Crystal, Space group, Case, Theory, Remark, Result
MgCd3Zn2O6, "R3, No. 146", "Ag atom occupying a Cd lattice site, 1/12 substitution", DFT-HSE06, -, computed widest gap near the Fermi level 1.295 eV; computed gap between filled and empty levels 1.295 eV; net spin moment of the cell 1 μB; largest spin moment on one atom 0.384 μB
Mo6BiSe8, R-3, "P substituting for Se (4-fold site), 1 in 16", DFT-r2SCAN, doubtful: a label or description may not fit the structure that was computed, mean distance from the doped site to its 4 nearest neighbours 2.515 Å